First-principles data

Calculations on an ordered monolayer of the aminosilane C6H17NSi (O-H* + R-SiMe2(NMe2) → O-SiMe2R* + HNMe2, R = ethyl) on 4H-SiC(0001), with one OH on each top Si atom (3.05 molecules per nm², 1 per cell) with rev-vdW-DF2 (remark: on the hexagonally stacked one of this polytype's two terraces) yield a mean number of bonds to the surface of 1 per molecule and a bond length from the molecule's Si to the surface's O of 1.68 Å.
Calculations on an ordered monolayer of the amine C6H7N (R-NH2 → RNH2*, R = phenyl) on bare CoSi2(111), ending in a Si-Co-Si trilayer (3.28 molecules per nm², 2 per cell) with rev-vdW-DF2 (remark: not every molecule is bonded to the surface) yield a mean number of bonds to the surface of 0.5 per molecule and a bond length from the molecule's N to the surface's Si of 2.02 Å.
Calculations on an ordered monolayer of C6H6O (R-OH → RO* + ½ H2, R = phenyl) on bare Mo(110) (4.77 molecules per nm², 2 per cell) with rev-vdW-DF2 yield a mean number of bonds to the surface of 3 per molecule and a mean bond length from the molecule's O to the surface's Mo of 2.23 Å.
With rev-vdW-DF2, we obtain for an ordered monolayer of the phosphonic acid C6H7O3P (R-PO(OH)2 → RPO3H* + ½ H2, R = phenyl) on bare Rh(111) surface (4.6 molecules per nm², 2 per cell) a mean number of bonds to the surface of 2.5 per molecule and a mean bond length from the molecule's O to the surface's Rh of 2.21 Å.